compound  symmetry  system  theory  surface energy per unit area [J/m2]
monoclinic Na₃InS₃  C2/c  (100) slab  r²SCAN  0.34